Computed values

- PbSnO2 [Pmma]: revTPSS (remark: doubtful: it includes the strain energy of another functional's geometry) formation energy -1.3 eV per atom
- MoSeTe [R3m]: PET-OMAD-S+D3(BJ) (machine-learned potential) elastic constant C44 25.69 GPa, Poisson's ratio (Hill average) 0.255
- C16 Zr2Ni [I4/mcm], (101) surface, 10.2 Å film: DFT (PBE) work function 3.5 eV
- ordered Nb0.5Ta0.5Si [Amm2], (010) surface plane, 4.9 Å film: RPBE work function 4.0 eV